DFT results

Si$_{In}$ (site 7 of 7) in In$_7$P$_2$As$_4$Sb (Cm, monoclinic) (sublattice concentration 1/21) was studied in PET-OMAD-S (machine-learned potential), where its substitutional energy equals 0.65 eV.
Within GGA-PBEsol, S$_{Te}$ in SrPdTe (P6$_3$/mmc, hexagonal) (sublattice concentration 1/18) is found to have a substitutional energy of -0.14 eV.
Within SCAN, Hg$_{Ga}$ in MgGa$_2$SnAs$_4$ (I-42m, tetragonal) (sublattice concentration 1/10) (remark: doubtful: it includes the strain energy of another functional's geometry) is found to have a substitutional energy of 1.41 eV.
Ga$_{Al}$ in MgLaPt$_4$Al$_2$ (R-3m, rhombohedral) (sublattice concentration 1/8) was studied in HSE06, where its substitutional energy equals 0.62 eV.
Within OFR2, Nb$_{Mo}$ in V$_2$MoCr (Fm-3m, cubic) (sublattice concentration 1/8) (remark: doubtful: it includes the strain energy of another functional's geometry) is found to have a substitutional energy of 0.60 eV.
W$_{Nb}$ (5-fold site) in Ba$_2$Nb$_5$O$_9$ (P4/mmm, tetragonal) (sublattice concentration 1/10) was studied in r2SCAN+SOC (remark: doubtful: it includes the strain energy of another functional's geometry), where its substitutional energy equals 2.16 eV.
Ba substituting for K in KNaRu2O6 (C2/c) (1 in 4) was studied in optPBE-vdW (remark: not the ground state; doubtful: it includes the strain energy of another functional's geometry), where its substitutional energy equals -2.33 eV.
Br$_{S}$ in ZrPS (C2/m, monoclinic) (sublattice concentration 1/10) was studied in GGA-PBEsol, where its substitutional energy equals 0.30 eV.
Within r2SCAN+rVV10, Ag$_{Cd}$ in Pb$_3$CdS$_2$Te$_2$ (Pm, monoclinic) (sublattice concentration 1/4) (remark: doubtful) is found to have a substitutional energy of 1.18 eV.
Within MACE-MPA-0+D3(BJ) (machine-learned potential), S$_{Se}$ (site 3 of 5) in ordered In$_{0.125}$Ga$_{0.875}$Te$_{0.375}$Se$_{0.625}$ (P3m1, trigonal) (sublattice concentration 1/15) is found to have a substitutional energy of -0.10 eV.
Within r²SCAN, O$_{N}$ (site 1 of 2) in Ti$_8$CN$_3$ (P-4m2, tetragonal) (sublattice concentration 1/6) is found to have a substitutional energy of -1.58 eV.
Within r2SCAN+D3(BJ)-ATM+SOC, Ge substituting for In in Sc3InGaN5 (R3m) (1 in 4) (remark: doubtful: it includes the strain energy of another functional's geometry) is found to have a substitutional energy of 0.73 eV.
Ti$_{Sn}$ in CaBi$_2$SnO$_6$ (R3, rhombohedral) (sublattice concentration 1/4) was studied in HSE06 (remark: doubtful: it includes the strain energy of another functional's geometry), where its substitutional energy equals -4.65 eV.
Cl$_{S}$ in KScS$_2$ (R-3m, rhombohedral) (sublattice concentration 1/14) was studied in r²SCAN, where its substitutional energy equals 0.31 eV.
Pd$_{Rh}$ (site 1 of 3) in Sr$_2$Rh$_4$AgSb$_3$ (P-4m2, tetragonal) (sublattice concentration 1/16) was studied in r²SCAN, where its substitutional energy equals 0.09 eV.
Within HSE06, Cl$_{S}$ in TiSn$_3$S$_4$Te$_4$ (C2/m, monoclinic) (sublattice concentration 1/12) is found to have a substitutional energy of -0.91 eV.